DFT results

Calculations on Pd2CuIn [P4/mmm, no. 123] with HSE06 yield a Debye temperature from elastic constants of 306.7 K.
Calculations on Rb4HClBr2 [P2/m] with PBEsol yield a Debye temperature from elastic constants of 154.2 K.